Simulation summary

| crystal | system | method | remark | result |
|---|---|---|---|---|
| glassy Ga$_2$O$_3$ | Ga atom (bonded to 4 O; 2.96 Å from the defect) at interstitial H (charge +1; as a hydroxyl; nearest metals Ga at 2.4 Å, Ga at 2.5 Å, Ga at 2.7 Å, Ga at 3.0 Å and Ga at 3.5 Å) | r2SCAN meta-GGA | such values missed their lab check; a learned potential made the glass; includes a lasting rearrangement of the glass; the sign means little, as η is near 1 | ⁷¹Ga quadrupole coupling constant (C_Q) 18.4 MHz; η$_Q$ 0.92 |
| Ge(110) with a monolayer of H (one on each outermost Ge atom) | etch step (*Ge)(*GeH)2GeH + H(g) → Ge-H-Ge, with the radical bridging the two atoms whose bond has parted (H• breaking the Ge-Ge chain bond), simulation box with 1.36 nm² in-plane area | rev-vdW-DF2//r²SCAN+rVV10 | not checked against measurements | relative energy of the product (separated reactants = 0) -0.65 eV |